Calculations on Cd5ZnTe2S2Se2 [Cm] with HISS+SOC (remark: doubtful: it includes the strain energy of another functional's geometry) yield an energy of mixing from Cd5ZnS4Se2 and Cd5ZnTe4Se2 in the Cm structure of 26.29 meV/atom.